According to HSE06, the point defect C_Al in ordered In0.75Al0.25As in P-43m (an ordered alloy) has a nearest-neighbour distance dNN of C (neighbour: As), charge +1 of 2.09 Å and an off-center distance of the C dopant, charge state +1 of 0.03 Å.